Simulation summary

KAgZn3S4 in Cm, #8 by PBEsol (remark: doubtful) -> average ε∞ 5.972, direction-averaged n(0) 2.444
La4CuIn3 in Pmm2, +1% uniaxial strain along [010] by r2SCAN (remark: without LO-TO splitting) -> highest phonon wavenumber at q = 0 (without LO–TO splitting) 164 cm⁻¹
Mg2Hg2ZnS5 in R3m, #160 by HISS+SOC -> me* 0.20 m₀
Ti3Al in Pm-3m, #221, in the Ti3In lattice by r²SCAN-L (remark: doubtful) -> mean magnitude of the group velocity on the Fermi surface 1.508 10⁵ m/s
Cu3BiS4 in I-42m, #121 by HISS -> calculated bandgap 0.00 eV
Y10PN in P2/m, #10 by AM05 -> average DOS within approximately ±0.4 eV of the Fermi level 1.280 states/eV per atom
Mn2InAl in P4/mmm, #123 by r2SCAN (remark: doubtful) -> lowest optical phonon frequency at Γ (imaginary shown as negative) 105.7 cm⁻¹
MoSnPb in Ima2, #46 by WC (remark: doubtful: it includes the strain energy of another functional's geometry) -> formation energy from the elements 0.16 eV/atom